Computed values

Within GGA-PBEsol, the band of the bend of NH bonded to two Si (mixed with the antisymmetric Si-N stretch of NH bonded to two Si; the 2nd highest in wavenumber of 3 such; one mode per cell) at the reacting site before the step N-HfCl3* + NH3 → N-HfCl2(NH2)* + HCl (earlier: HfCl4 binds at N-H and loses Cl as HCl) on (0001)-oriented β-Si$_3$N$_4$ with 6.0 NH$_2$ and 6.0 NH surface species per nm² (1.5 nm² cell) (remark: not checked against measurements) is found to have an IR band intensity per simulation cell (electric field along the surface normal) of 6.6 km/mol.
The band of the wag of CH2 bonded to C and Mo (mixed with the rock of CH3 bonded to C; one mode per cell) at the reacting site after the step O-MoCl4* + BEt3 → O-MoEtCl3* + BEt2Cl (earlier: MoCl5 binds at O-H and loses Cl as HCl) on α-cristobalite SiO$_2$(101) surface with 4.9 single silanol groups per nm² (1.6 nm² cell) was studied in r2SCAN+rVV10 (remark: the product may have lower forms), where its relative contribution of the named vibration to the band equals 59 %.
amorphous Ir$_{45}$Ta$_{55}$ with one Ta atom replaced by Si (mean over sites) was studied in r²SCAN (remark: not checked against measurements; a learned potential made the glass; only 2 sites gave a value; sites were chosen for an easy hop of the host's atom), where its binding energy to a neighboring Ta vacancy (positive = attractive) equals -0.71 eV and its energy barrier for hopping into an adjacent Ta vacancy equals 0.61 eV.
Within optB86b-vdW, AbC CaB-stacked SnSSe on ZrS$_2$, with SnSSe ordered S-Sn-Se from the bottom (sites lettered from the bottom, anions in capitals, strained to a common lattice) (remark: not checked against measurements; sensitive to the choice of valence shells) is found to have an interlayer sliding energy measured from the AbC AbC registry of 81.62 meV per unit cell and an interlayer gap Δz between the interfacial atomic planes of 3.543 angstrom.
interstitial-type O defect near the boundary of non-crystalline Al$_2$O$_3$ on non-crystalline In$_3$GaZn$_2$O$_8$ (1.3 Å into the amorphous Al2O3 from interface 1, bonded to 2 O at charge +2, bonded to 3 Al at charge -2) was studied in HISS (remark: one site in one model; includes a wider rearrangement of the stack; not converged with the cell's size; its depth differs with its charge; the same calculation in HSE06 missed its lab check), where its effective Hubbard correlation energy U of the defect at charge +1 equals 1.74 eV.
a 3C-SiC crystal (F-43m) with 3.0×10²¹ zinc atoms per cubic centimeter incorporated on 6.25% of its carbon sites (periodic array of neutral dopants, at the undoped r2SCAN lattice, no spin-orbit coupling) was studied in r²SCAN (remark: not checked against measurements; one dopant per cell can't show mixed charge states), where its free carriers per dopant in the host bands equals 0.00.
Within HSE06 on r2SCAN geometries, an O atom (bonded to 1 In and 3 Zn at 1.98 to 2.10 Å) in amorphous In-Zn oxide (In:Zn = 1:5) (defect-free, quenched sample 5) (remark: such values missed their lab check; a learned potential made the glass; the sign means little, as η is near 1) is found to have a ¹⁷O quadrupolar coupling constant C_Q of 3.13 MHz.
The recoil ejection of HfF4 from the surface of F-substituted a-HfO$_2$ that started with 6.7 OH per nm², with 6.7 F per nm² replacing OH (kick along the outward normal to the group HfF4 as a whole with ligands that it shared with its neighbours, which has 2 Hf-O and 3 F-Hf bonds to the surface and whose Hf lies 1.90 Å below the highest atom, 1.19 nm² cell at 0 K, one trajectory after a recoil of 11.78 eV) was studied in r2SCAN molecular dynamics (remark: may be off, as the trajectory didn't conserve energy well; a learned potential made the glass), where its sum of the sphere-projected local magnetic moments on the HfF$_4$ at 20.04 fs equals 0.00 μ_B, its sum of the sphere-projected local magnetic moments on the HfF$_4$ at 41.04 fs equals 0.00 μ_B, its sum of the sphere-projected local magnetic moments on the HfF$_4$ at 65.04 fs equals 0.00 μ_B, its sum of the sphere-projected local magnetic moments on the HfF$_4$ at 100.96 fs equals 0.00 μ_B, its sum of the sphere-projected local magnetic moments on the HfF$_4$ at 150.64 fs equals 0.00 μ_B and its sum of the sphere-projected local magnetic moments on the HfF$_4$ at 220.03 fs equals 0.00 μ_B.
A surface Cu atom (bonded to 9 Cu, and to Cl of the adsorbate; level with the adsorbate-free surface's top heavy atom; one of 8 alike) beside the adsorbed product of the step MoCl4* → MoCl3* + Cl* (earlier: MoCl5 dissociates at its bond to Cl) on bare Cu(111) (coverage 1.14 per nm²) was studied in r2SCAN ΔSCF on r2SCAN+rVV10 geometries (remark: its lab check passed, but had no case like this; the product may have lower forms), where its Cu 2p3/2 binding energy (referenced to the Fermi level, calibrated to one measured line) equals 932.62 eV, its Cu 2p3/2 chemical shift referenced to the substrate's own Cu 2p3/2 line equals -0.18 eV, its initial-state Cu 2p3/2 chemical shift referenced to the substrate signal equals -0.40 eV and its final-state term of ΔE$_B$(Cu 2p3/2) relative to the substrate peak equals 0.22 eV.
Within r2SCAN+rVV10, O on Se's site in rock-salt PbSe (Fm-3m) is found to have a Q$_{Bader}$(O), q = 0 of -1.22 e.
Within HISS, the $\mathrm{Ta_{In}}$ defect in InP (net spin 0 μB at charge +2 and 1 μB at charge +1) (remark: such values missed their lab check) is found to have a reorganization energy in charge state +2, from the optimized geometry of charge state +1 of 0.19 eV, a Huang–Rhys factor for lattice relaxation after the charge-state change +1 → +2, evaluated in charge state +2 of 7.7, an accepting-mode phonon energy ħΩ for charge state +2, along the +2/+1 configuration coordinate of 23 meV, a reorganization energy in charge state +1, from the optimized geometry of charge state +2 of 0.18 eV, a Huang–Rhys factor for lattice relaxation after the charge-state change +2 → +1, evaluated in charge state +1 of 7.4 and an accepting-mode phonon energy ħΩ for charge state +1, along the +2/+1 configuration coordinate of 23 meV.
Within GGA-PBEsol, wurtzite-structure ZnO with 8.33% cation-site occupancy by scandium and 4.17% charge-compensating metal-site vacancies (stress-free, one quasi-random Zn42Sc4O48 cell, uniform polarization reversal through the layered hexagonal structure) is found to have a c-axis spontaneous polarization, half the polarization change on switching of 77.5 μC/cm².
a shorted FeCAP made of (001)-oriented Pca21 Hf$_{0.5}$Zr$_{0.5}$O$_2$ and W(110) electrodes (8 cation planes thick, ordered alloy, bcc W strained to fit the film, abrupt single-domain model, polarization counted from cubic fluorite, polarized from bottom to top, with one added O atom in the top electrode, one per 79 Å², neutral cell) was studied in PBEsol on r2SCAN+rVV10 geometries (remark: not checked against measurements), where its formation energy of the inserted oxygen atom relative to O$_2$ at 0 K, uncorrected equals -1.44 eV.
Within BEEF-vdW on rescaled rev-vdW-DF2 geometries, a substitutional hydrogen impurity on a host site 0.8 Å below the stepped (10-15) face of ruthenium (H sits at the side of the vacancy, whose formation is included) (remark: the same calculation in rev-vdW-DF2 missed its lab check on pure metals; metastable, as the impurity lies lower away from the site) is found to have a substitutional energy of H in place of Ru (H from ½ H$_2$ gas, Ru to bulk Ru) of 1.12 eV and a solute segregation energy (zero at the corresponding site 3.9 Å deep, negative where this site is more stable) of -1.51 eV.
The $\mathrm{Sc_{Si}}$ defect in 3C-SiC (No. 216) (net spin 1 μB at charge 0 and 0 μB at charge -1) was studied in HISS (remark: from an extrapolated curve; such barriers missed their lab check, and real ones can be far lower), where its classical barrier to hole trapping by the defect in charge state -1, from configuration-coordinate curves equals 0.05 eV.
Within rev-vdW-DF2, a single Zr atom adsorbed on clean TiC(100) (remark: the same calculation in r2SCAN+rVV10 missed its lab check on metal adatoms) is found to have an adatom adsorption energy E$_{ads}$ (gas-phase atom as zero, negative if bound) of -4.989 eV.
[Ru(C$_3$H$_2$O$_4$)$_2$(H$_2$O)$_2$]²⁻(aq) (octahedral, singlet, ligand bound by 4 carboxyl O; ligand, in any protonation state: malonate) was studied in B3LYP-D4/C-PCM with no outer waters, where its minimum Ru–O_carboxyl bond distance equals 2.085 angstrom, its d$_{max}$(Ru–O_carboxyl) equals 2.103 angstrom and its ruthenium–water bond length equals 2.181 angstrom.
Within HSE06 + transition-state theory with a kT/h prefactor, a regular silicon–oxygen bond near the interface of SiO$_2$ on the polar faces of GaN (1.4 Å into the amorphous SiO2 from interface 2, the N face, (000-1), of GaN against SiO2, total charge 0, reaction: Si-O + H2 → Si-H + H-O) (remark: one path at one site in one model; the bonds that change differ from those named; may include a change elsewhere in the stack; not checked against measurements) is found to have a decadic logarithm of the forward rate constant in 1/s, corrected for zero-point energy, at 125 °C of -26.6, a decadic logarithm of the forward rate constant in 1/s, corrected for zero-point energy, at 400 °C of -10.2, a zero-point-corrected log10 of the reverse reaction rate in s⁻¹ at 125 °C of -3.8 and a zero-point-corrected log10 of the reverse reaction rate in s⁻¹ at 400 °C of 3.3.
Within LAK on r2SCAN geometries, an O atom (bonded to 3 In and 1 Ga; 3.23 Å from the defect) at an O vacancy with one H 2.3 Å away (charge -1; as H on metal; the missing O was bonded to 3 In and 1 Ga; the metals nearest to the vacant site are In at 1.9 Å, In at 1.9 Å, Ga at 2.1 Å, In at 2.6 Å and Ga at 3.6 Å) in amorphous InGaZnO$_4$ (a-InGaZnO$_4$) (remark: such values missed their lab check; a learned potential made the glass; it may ionize in a larger cell; metals trap two of the electrons, and in HSE06 such forms are almost never as stable as charge +1) is found to have a ¹⁷O quadrupolar coupling constant C_Q of 3.48 MHz.
SiMe3(NMe2) adsorbed on fluorinated α-Al2O3(1-102), with 8.2 terminal F and 8.2 bridging F per nm² (coverage 0.82 per nm², intact) was studied in RPBE-D3//r2SCAN+rVV10 (remark: not checked against measurements; the surface is metastable, as it has a lower form; a bond of the surface opens), where its energy of adsorption, negative when adsorption is favorable equals -2.05 eV.
free-standing SnO$_2$(110) (α-PbO$_2$-type parent phase, Pbcn, No. 60, thickness of 4 cation layers) (indexed on a 4.7 × 5.7 × 5.2 Å cell, with 2 HF taken up on each face per 39 Å² cell) was studied in PBEsol on r2SCAN+rVV10 geometries (remark: not checked against measurements), where its surface formation energy (mean of both faces, relative to the crystal and free HF at 0 K) equals -0.4 J/m2, its energy with respect to bulk rutile (P42/mnm) and gas-phase HF at 0 K equals -89.0 meV per cation, its parent-crystal energy referenced to the bulk P42/mnm rutile phase equals 42.4 meV per cation and its ΔE per adsorbed HF with respect to the clean film (negative when adsorption is favored) equals -2.161 eV.
vanadium- and nitrogen-doped tetragonal ZrO$_2$ (space group P42/nmc) with V on 3.12% of the cation sites and N on 1.56% of the anion sites (stress-free, one quasi-random Zr31VO63N cell) was studied in HSE (remark: the same calculation in r2SCAN+rVV10 missed its lab check), where its mean static relative permittivity at constant strain equals 50.4, its lowest principal low-frequency permittivity at constant strain, electronic plus ionic equals 19.2, its intermediate principal static κ at fixed strain equals 64.8 and its largest principal static relative permittivity ε^S equals 67.2.
Within TASK on r2SCAN+rVV10 geometries, a short-circuited capacitor of tetragonal P4mm KNbO$_3$(001) with Rh-terminated RhAl(001) electrodes (16 cation planes thick, ending in NbO2 below and KO above, CsCl-type RhAl strained to fit the film, abrupt single-domain model, polarized toward the top interface) (remark: not checked against measurements; the electrode is strained by up to 5.6%; sensitive to the k-mesh; carriers spilled into the film in r2SCAN+rVV10, so barriers and fields reflect a pinned band edge, not the interface) is found to have an E$_z$ in the film (+z along the out-of-plane polarization) of -1.1 MV/cm.
An O atom (bonded to 2 Ga and 1 Zn; 3.04 Å from the defect) at an O vacancy (charge +2; the missing O was bonded to 2 Ga and 1 Zn; nearest metals Ga at 2.0 Å, Ga at 2.4 Å, Zn at 2.7 Å, Ga at 3.5 Å and Ga at 3.7 Å) in a-GaZnO (Ga:Zn = 1:1) was studied in r²SCAN (remark: not checked against measurements; a learned potential made the glass; without the cell's charged background, about 0.2 eV higher per unit of positive charge; with the core hole its sign may differ), where its initial-state oxygen 1s core-electron binding energy minus its mean value in the film without defects equals 0.36 eV and its initial-state contribution to the O 1s binding energy shift, referenced to the same atom with no defect present equals 0.17 eV.